Computed values

- NiSi (Pnma), Nb migration by the interstitial mechanism, axes b < a < c: RPBE on r²SCAN geometries (remark: not checked against measurements) energy of the true interstitial relative to the lowest-energy configuration, in which it occupies a host site 1.42 eV
- V2N (P-31m), Ti migration by the interstitial mechanism: RPBE on r²SCAN geometries (remark: not checked against measurements) energy of the true interstitial relative to the lowest-energy configuration, in which it occupies a host site 0.88 eV